Crystal  Space group  Functional  Result
BiSeI  P21/m  r2SCAN+rVV10  shortest Bi–Se distance 2.81 Å; shortest Bi–I distance 3.24 Å
triclinic C₁₂H₁₃CdI₂N₅  P1̄, #2  r2SCAN+rVV10  shortest C–H distance 1.08 Å; distance between nearest nitrogen atoms 1.30 Å; shortest C–N distance 1.33 Å; shortest Cd–N distance 2.24 Å; shortest Cd–I distance 2.70 Å
Ni7Ga  Fm-3m  DFT (r2SCAN)  shortest Ni–Ga distance 2.48 Å; distance between nearest nickel atoms 2.48 Å
orthorhombic Rh₂Ni₂La₃Ge₄  Immm, #71  DFT (r2SCAN)  shortest Ni–Ge distance 2.38 Å; shortest Rh–Ge distance 2.47 Å; shortest La–Rh distance 3.19 Å; shortest La–Ge distance 3.21 Å
Cs2CeInCl6  Pmmn  r2SCAN+U  shortest Ce–Cl distance 2.73 Å; shortest In–Cl distance 3.05 Å; shortest Cs–Cl distance 3.53 Å
tetragonal Ni₁₄TaSi  P4/mmm, #123  DFT (r2SCAN)  distance between nearest nickel atoms 2.44 Å; shortest Ni–Si distance 2.48 Å; shortest Ta–Ni distance 2.50 Å
orthorhombic Ga₃IrSr  Cmcm, #63  DFT (r2SCAN)  shortest Ir–Ga distance 2.42 Å; shortest Sr–Ga distance 3.22 Å
Pt4Cu7  P-1  DFT (r2SCAN)  shortest Pt–Cu distance 2.57 Å; distance between nearest copper atoms 2.60 Å
orthorhombic Ga₆Ba₅  Cmmm, #65  DFT (r2SCAN)  distance between nearest gallium atoms 2.58 Å; shortest Ba–Ga distance 3.49 Å
tetragonal Co₄HfGe₆  I4̄2m, #121  DFT (r2SCAN)  shortest Co–Ge distance 2.29 Å; shortest Hf–Co distance 2.79 Å
cubic U₃RbCs₄O₁₂  Im3̄m, #229  DFT (r2SCAN)  shortest U–O distance 1.86 Å; shortest Rb–O distance 2.67 Å; shortest Cs–O distance 3.20 Å
spinel Cr₂HgO₄  -  r2SCAN+U  shortest Cr–O distance 2.01 Å; shortest Hg–O distance 2.20 Å
Sc3AgIn2  P4/mmm  DFT (r2SCAN)  shortest Sc–Ag distance 2.94 Å; shortest Sc–In distance 3.09 Å
monoclinic Cu₃CaP₂  C2/m, #12  DFT (r2SCAN)  distance between nearest phosphorus atoms 2.30 Å; shortest Cu–P distance 2.31 Å; shortest Ca–P distance 2.94 Å
tetragonal Al₃Ga₄MgBa₂  P4̄m2, #115  DFT (r2SCAN)  shortest Ga–Al distance 2.65 Å; shortest Mg–Ga distance 2.75 Å; shortest Ba–Al distance 3.48 Å
AcAs  Fm-3m  r2SCAN+rVV10  shortest Ac–As distance 3.21 Å
orthorhombic AlNiPt₂  Cmmm, #65  DFT (r2SCAN)  shortest Pt–Al distance 2.63 Å; shortest Pt–Ni distance 2.63 Å
monoclinic NH₄N₂SO₂F₅  P2₁/m, #11  r2SCAN+rVV10  shortest N–H distance 1.02 Å; shortest N–O distance 1.24 Å; distance between nearest nitrogen atoms 1.31 Å; shortest S–F distance 1.59 Å
tetragonal HgNa₂SiS₄  I4̄, #82  r2SCAN+rVV10  shortest Si–S distance 2.13 Å; shortest Hg–S distance 2.55 Å; shortest Na–S distance 2.67 Å
Fr2In3  I4/mmm  DFT (r2SCAN)  distance between nearest indium atoms 2.88 Å; distance between nearest francium atoms 3.88 Å; shortest Fr–In distance 4.02 Å
GdTl3  Pm-3m  DFT (r2SCAN)  shortest Gd–Tl distance 3.36 Å
Ti10Ge3Sb3  P-62m  DFT (r2SCAN)  distance between nearest titanium atoms 2.53 Å; shortest Ti–Ge distance 2.62 Å; shortest Ti–Sb distance 2.71 Å
rhombohedral ZnBaTl₂F₆  R3̄, #148  DFT (r2SCAN)  shortest Zn–F distance 2.05 Å; shortest Ba–F distance 2.58 Å; shortest Tl–F distance 2.66 Å
tetragonal ZnNi₄Y₂P₃  P4̄m2, #115  DFT (r2SCAN)  shortest Ni–P distance 2.21 Å; shortest Ni–Zn distance 2.32 Å; shortest Y–P distance 2.95 Å